Computed values

1. potassium bismuthate (R-3c): GGA-PBE volume 15.4 Å³ per atom